Computed values

formula & case & theory & remark & result \\
\hline
gas-phase reaction HfCpCl3 → HfCl3 + Cp & - & a collision-limit estimate on ωB97M(2)//PBE0-D3(BJ) & not checked against measurements & log10(k∞,max/s⁻¹) at 200 °C -28.9; log10(k∞,max/s⁻¹) at 300 °C -20.3; log10(k∞,max/s⁻¹) at 400 °C -14.3 \\
gas-phase reaction MoF(OH)4 → MoF(OH)3 + OH & - & a collision-limit estimate on CCSD(T)//PBE0-D3(BJ) & not checked against measurements & log10(k∞,max/s⁻¹) at 200 °C -19.4; log10(k∞,max/s⁻¹) at 300 °C -12.9; log10(k∞,max/s⁻¹) at 400 °C -8.3 \\
gas-phase reaction Cu(nacnac)(C2Me2) → Cu(nacnac) + butyne & C2Me2: 2-butyne, butyne: 2-butyne, nacnac: N,N'-dimethyl-2,4-pentanediiminato & a collision-limit estimate on r2SCAN-D4//PBE0-D3(BJ) & not checked against measurements & log10(k∞,max/s⁻¹) at 200 °C 2.3; log10(k∞,max/s⁻¹) at 300 °C 5.2; log10(k∞,max/s⁻¹) at 400 °C 7.1 \\
the gas-phase reaction Hf(NMe2)3(SMe) → Hf(NMe2)3 + SMe & - & a collision-limit estimate on CCSD(T)//PBE0-D3(BJ) & not checked against measurements & log10(k∞,max/s⁻¹) at 200 °C -24.9; log10(k∞,max/s⁻¹) at 300 °C -17.3; log10(k∞,max/s⁻¹) at 400 °C -11.9 \\
gas-phase reaction TiI2 → TiI + I & - & a collision-limit estimate on r2SCAN-D4//PBE0-D3(BJ) & not checked against measurements & log10(k∞,max/s⁻¹) at 200 °C -21.2; log10(k∞,max/s⁻¹) at 300 °C -14.7; log10(k∞,max/s⁻¹) at 400 °C -10.1 \\
gas-phase reaction WOBr4 → WBr4 + O & - & a collision-limit estimate on PBE0-D3(BJ) & not checked against measurements & log10(k∞,max/s⁻¹) at 200 °C -43.4; log10(k∞,max/s⁻¹) at 300 °C -32.9; log10(k∞,max/s⁻¹) at 400 °C -25.5 \\
the gas-phase reaction GeMe3(NEtMe) → GeMe3 + NEtMe & - & a collision-limit estimate on PBE0-D3(BJ) & not checked against measurements & log10(k∞,max/s⁻¹) at 200 °C -13.0; log10(k∞,max/s⁻¹) at 300 °C -7.3; log10(k∞,max/s⁻¹) at 400 °C -3.3 \\
gas-phase reaction SbMe2(SiMe3) → SbMe2 + SiMe3 & - & a collision-limit estimate on ωB97M-V//PBE0-D3(BJ) & not checked against measurements & log10(k∞,max/s⁻¹) at 200 °C -9.4; log10(k∞,max/s⁻¹) at 300 °C -4.5; log10(k∞,max/s⁻¹) at 400 °C -1.1 \\
gas-phase reaction ScHCl2 → ScCl2 + H & - & a collision-limit estimate on ωB97M-V//PBE0-D3(BJ) & not checked against measurements & log10(k∞,max/s⁻¹) at 200 °C -15.6; log10(k∞,max/s⁻¹) at 300 °C -10.1; log10(k∞,max/s⁻¹) at 400 °C -6.2 \\
gas-phase reaction IrCp(CO)(N2) → IrCp(N2) + CO & - & a collision-limit estimate on r2SCAN-D4//PBE0-D3(BJ) & not checked against measurements & log10(k∞,max/s⁻¹) at 200 °C -13.0; log10(k∞,max/s⁻¹) at 300 °C -7.5; log10(k∞,max/s⁻¹) at 400 °C -3.7 \\
the gas-phase reaction Mg(acac)2(NMe3) → Mg(acac)2 + NMe3 & acac: acetylacetonato & a collision-limit estimate on PBE0-D3(BJ) & not checked against measurements; at the collision or kT/h limit & log10(k∞,max/s⁻¹) at 400 °C 13.1 \\
gas-phase reaction SnMe3Ph → SnMe3 + Ph & - & a collision-limit estimate on PBE0-D3(BJ) & not checked against measurements & log10(k∞,max/s⁻¹) at 200 °C -16.6; log10(k∞,max/s⁻¹) at 300 °C -10.4; log10(k∞,max/s⁻¹) at 400 °C -6.1 \\